{"formula": "HfC", "sg": "Fm-3m", "case": "Pd_Hf center", "xc": "r²SCAN", "Pd Bader charge [e]": 0.45, "local magnetic moment on Pd [μB]": 0, "relaxation volume ΔV_rel [Å³]": -2.7, "nearest Pd–C separation [angstrom]": 2.33}